Simulation summary

## Sr3Au2Zn3 [Cmcm], (010) surface
RPBE results
adsorption energy of O by RPBE: -1.40 eV
adsorption energy of C by RPBE: 3.30 eV
adsorption energy of C less that of O by RPBE: 4.70 eV

## Co2Si-type Ni₂Ge(100) surface
RPBE results
adsorption energy of O by RPBE: 0.96 eV
adsorption energy of CO by RPBE: -1.52 eV
adsorption energy of O less that of CO by RPBE: 2.47 eV

## GdNiGe (gadolinium nickel germanide) [Pnma, no. 62], (101) face
RPBE results
adsorption energy of O by RPBE: -1.594 eV

## SrPtGe₃ (strontium platinum germanide) [I4mm, no. 107], (100) face
RPBE results
adsorption energy of O by RPBE: -0.70 eV
adsorption energy of CO by RPBE: -0.64 eV
adsorption energy of O less that of CO by RPBE: -0.06 eV

## FeCo₁₄Ge (iron cobalt germanide) [P4/mmm, no. 123], (101) face
RPBE results
adsorption energy of O by RPBE: -0.154 eV

## Tb₂Rh₃Ge (terbium rhodium germanide) [R3̄m, no. 166], (011̄2) face
RPBE results
adsorption energy of O by RPBE: -1.21 eV
adsorption energy of N by RPBE: -0.58 eV
adsorption energy of N less that of O by RPBE: 0.628 eV

## SmCoGa₄ intermetallic [Cmcm, no. 63], (010) face
RPBE results
adsorption energy of O by RPBE: -0.95 eV
adsorption energy of O less that of CO by RPBE: -0.31 eV

## CaRhCu intermetallic [Pnma, no. 62], (101) face
RPBE results
remark: relaxed again to a volume 9% larger than its try's
adsorption energy of O by RPBE: -0.27 eV
adsorption energy of CO by RPBE: -2.25 eV
adsorption energy of O less that of CO by RPBE: 1.99 eV

## CuPtTe₄ (copper platinum telluride) [P2/m, no. 10], (100) face
RPBE results
remark: relaxed again to a volume 10% larger than its try's
adsorption energy of O by RPBE: 1.434 eV
adsorption energy of OOH by RPBE: 4.22 eV
adsorption energy of O less that of OOH by RPBE: -2.78 eV

## HfGa intermetallic [Pbcm, no. 57], (100) face
RPBE results
adsorption energy of O by RPBE: -1.24 eV
adsorption energy of CO by RPBE: -1.50 eV
adsorption energy of O less that of CO by RPBE: 0.26 eV

## TlPb₃Se₄ (thallium lead selenide) [Cmmm, no. 65], (010) face
RPBE results
remark: relaxed again to a volume 9% larger than its try's
adsorption energy of O by RPBE: 1.77 eV

## PtSbTe(100) surface [P2₁3, no. 198]
RPBE results
adsorption energy of O by RPBE: 1.60 eV
adsorption energy of CO by RPBE: -0.32 eV
adsorption energy of O less that of CO by RPBE: 1.92 eV

## Ti₂NbSi (titanium niobium silicide) [P4₂/n, no. 86], (101) face, slab: large
RPBE results
adsorption energy of O by RPBE: -3.278 eV

## HfNb₂C₂ (hafnium niobium carbide) [R3̄m, no. 166], (0001) face, slab: large
RPBE results
adsorption energy of O by RPBE: -2.089 eV

## Fe₃In₃Si₂ (iron indium silicide) [P1̄, no. 2], (010) face
RPBE results
adsorption energy of O by RPBE: 0.08 eV
adsorption energy of N by RPBE: 0.07 eV
adsorption energy of N less that of O by RPBE: -0.004 eV

## perovskite LuNiO₃(111) surface [Pnma, no. 62]
RPBE results
adsorption energy of O by RPBE: 2.39 eV
adsorption energy of OOH by RPBE: 3.65 eV
adsorption energy of O less that of OOH by RPBE: -1.26 eV

## Y₂Cu₂Ge₃ (yttrium copper germanide) [Cmcm, no. 63], (010) face
RPBE results
adsorption energy of O by RPBE: -0.939 eV

## Hf₂Ta₂Rh intermetallic [I4/mmm, no. 139], (001) face
RPBE results
adsorption energy of O by RPBE: -2.398 eV

## C11b NbSi₂(110) surface
RPBE results
adsorption energy of O by RPBE: -0.85 eV
adsorption energy of C by RPBE: 1.45 eV
adsorption energy of C less that of O by RPBE: 2.30 eV

## Ce₃Mn₄Si₄ (cerium manganese silicide) [Immm, no. 71], (001) face
RPBE results
adsorption energy of O by RPBE: -2.48 eV
adsorption energy of N by RPBE: -1.79 eV
adsorption energy of N less that of O by RPBE: 0.692 eV

## LaNi₂P₂ (lanthanum nickel phosphide) [I4/mmm, no. 139], (103) face
RPBE results
adsorption energy of O by RPBE: -0.75 eV
adsorption energy of N by RPBE: -0.15 eV
adsorption energy of N less that of O by RPBE: 0.603 eV

## Fe₇Pt intermetallic [Im3̄m, no. 229], (110) face
RPBE results
adsorption energy of O by RPBE: -0.77 eV
adsorption energy of C by RPBE: 1.29 eV
adsorption energy of C less that of O by RPBE: 2.055 eV

## NdAu₂Ge₂ (neodymium gold germanide) [I4/mmm, no. 139], (103) face
RPBE results
adsorption energy of O by RPBE: -0.26 eV

## YHf2N3 [P-3m1], (10-12) surface
RPBE results
adsorption energy of O by RPBE: -1.188 eV

## HfNb₄C₄ (hafnium niobium carbide) [I4/m, no. 87], (001) face
RPBE results
adsorption energy of O by RPBE: -1.773 eV

## Mn₄Fe₃Al intermetallic [Immm, no. 71], (001) face
RPBE results
adsorption energy of O by RPBE: -1.34 eV
adsorption energy of C by RPBE: 0.62 eV
adsorption energy of C less that of O by RPBE: 1.96 eV

## MoSb₂ (molybdenum antimonide) [C2/m, no. 12], (201̄) face
RPBE results
adsorption energy of O by RPBE: 0.59 eV
adsorption energy of C by RPBE: 2.81 eV
adsorption energy of C less that of O by RPBE: 2.22 eV

## BiTe (bismuth telluride) [P3̄m1, no. 164], (0001) face
RPBE results
adsorption energy of O by RPBE: 2.00 eV
adsorption energy of H2O by RPBE: -0.05 eV
adsorption energy of O less that of H2O by RPBE: 2.05 eV

## PtAu intermetallic [P4/nmm, no. 129], (102) face, slab: large
RPBE results
adsorption energy of O by RPBE: 1.66 eV

## NbCuSi [Pnma], (210) surface, slab: large
RPBE results
adsorption energy of O by RPBE: -1.057 eV

## Pt₇SnSi₂ (platinum tin silicide) [I4/mmm, no. 139], (001) face
RPBE results
adsorption energy of O by RPBE: 1.23 eV
adsorption energy of C by RPBE: 1.98 eV
adsorption energy of C less that of O by RPBE: 0.755 eV

## Mn3Co4Ge [I4/mmm], (114) surface
RPBE results
adsorption energy of O by RPBE: -0.859 eV